Computed values

aqueous [Co(C3H3NS)(H2O)5]²⁺, octahedral, quartet, ligand bound by 1 ring N; ligand, in any protonation state: thiazole | ωB97M-V/SMD//B3LYP-D4 with no outer waters | Co–ligand Wiberg bond order (ring N donor): 0.21 | lowest Co–OH2 Wiberg bond index: 0.15 | maximum Co–OH₂ Wiberg bond index: 0.16
Co(C2H3N3)(H2O)5²⁺ (aq), octahedral, quartet, ligand bound by 1 ring N, protonated at ring N; ligand, in any protonation state: 1,2,3-triazole | ωB97M-V/SMD//B3LYP-D4 with no outer waters | Co–ligand Wiberg bond order (ring N donor): 0.21 | lowest Co–OH2 Wiberg bond index: 0.15 | maximum Co–OH₂ Wiberg bond index: 0.16
Co(C6H4N3)(H2O)5²⁺ (aq), octahedral, quintet, ligand bound by 1 ring N; ligand, in any protonation state: benzotriazole | ωB97M-V/SMD//B3LYP-D4 with no outer waters (remark: a ligand is largely a radical, so the oxidation state is only formal) | Co–ligand Wiberg bond order (ring N donor): 0.21 | lowest Co–OH2 Wiberg bond index: 0.15 | maximum Co–OH₂ Wiberg bond index: 0.16